Calculated properties

HSE06 gives K2SnHfSe4 (space group P2/m) a calculated maximum bandgap in the neighbourhood of the Fermi energy of 0.565 eV and a calculated energy gap between occupied and unoccupied states of 0.565 eV.